Formula & Symmetry & Theory & Wavelength of the reflectance dip [nm] & Minimum reflectance of the dip [%] \\
\hline
Y3PtCu3 & #44 & r2SCAN & 490 & 42 \\
ZrAuAl & #189 & r2SCAN & 550 & 50 \\
CaGa6 & #123 & r2SCAN & 480 & 61 \\
La6CO5 & C2/m & r2SCAN & 430 & 10 \\
Ti2RhZn & #123 & r2SCAN & 400 & 42 \\
NbAu4 & #139 & r2SCAN & 480 & 46 \\
YPd4Sn12 & #204 & r2SCAN & 740 & 66 \\
La2AgO4 & #139 & r2SCAN & 610 & 7 \\